Calculated properties

Calculations on HfWO₅ [Pm] (+1.5% axial strain in the [100] direction) with PBE yield a strain energy Es of 1.166 meV/atom and a uniaxial stress (+ tensile, − compressive) of 1.896 GPa.
With PET-OMat-S (machine-learned potential), we obtain for Li₂SrGa₂ [I4/mmm] (ε_biax = +1% in the (001) plane) a strain energy Es of 0.751 meV/atom and a mean in-plane stress σ∥ (positive = tensile) of 0.541 GPa.
Calculations on Cu₂FeSnSe₄ [I4̄2m] (-1.5% uniaxial deformation along [110], cell otherwise fixed) with MACE-MPA-0 (machine-learned potential) yield a strain energy Es of 1.404 meV/atom and a uniaxial stress (+ tensile, − compressive) of -1.288 GPa.
Calculations on AlB3As4 [P-43m] (-4.5% biaxial strain in the (001) plane, other dimensions held) with MACE-MPA-0 (machine-learned potential) yield a strain energy Es of 54.16 meV/atom and a mean in-plane stress σ∥ (positive = tensile) of -14.07 GPa.
Calculations on high-temperature tetragonal NbPO₅ (-3% (001) biaxial strain, out-of-plane dimension fixed) with PET-OMat-S (machine-learned potential) yield a strain energy Es of 25.67 meV/atom and a mean in-plane stress σ∥ (positive = tensile) of -11.30 GPa.
With SevenNet-l3i5 (machine-learned potential), we obtain for Heusler LuAu₂In (+3% (001) biaxial strain, out-of-plane dimension fixed) a strain energy Es of 22.54 meV/atom and a mean in-plane stress σ∥ (positive = tensile) of 5.296 GPa.
With MACE-MPA-0 (machine-learned potential), we obtain for ScCu₂GaO₄ [P3̄m1] (ε_biax = -3% in the (0001) plane) a strain energy Es of 15.00 meV/atom and a mean in-plane stress σ∥ (positive = tensile) of -6.630 GPa.
With PBEsol, we obtain for Ta2As3P [Cm] (-1% uniaxial strain along [001]) a strain energy Es of 1.425 meV/atom and a uniaxial stress (+ tensile, − compressive) of -2.670 GPa.